ferroelectric orthorhombic HfO2, indium incorporated on the hafnium sublattice (In_Hf), charge +1, spin 1, about C1 symmetry, nucleus: O with 2 Hf at 2.03 to 2.14 Å, 1 O at 2.34 Å and 1 In at 2.44 Å, 2.97 Å from the atom with the most spin by PBEsol on HSE06 geometries (remark: a lower, rearranged state exists; the electron may be partly the host's own) -> ¹⁷O isotropic hyperfine coupling constant -11.1 MHz, anisotropic ¹⁷O hyperfine coupling constant b (A∥ = a + 2b) -32.4 MHz, e²qQ/h for ¹⁷O -7.07 MHz, Voronoi spin population of the atom 0.432 electrons
α-Al2O3, complex of carbon incorporated on the oxygen sublattice and gallium incorporated on the aluminum sublattice (C_O–Ga_Al), charge +1, spin 1/2, about C1 symmetry, nucleus: O with 3 Al at 1.81 to 1.98 Å and 1 Ga at 2.08 Å, 2.56 Å from the atom with the most spin by DD-PBE0 on HSE06 geometries (remark: this charge is never the stable one) -> ¹⁷O isotropic hyperfine coupling constant -20.7 MHz, anisotropic ¹⁷O hyperfine coupling constant b (A∥ = a + 2b) -10.0 MHz, e²qQ/h for ¹⁷O 2.61 MHz, Voronoi spin population of the atom 0.056 electrons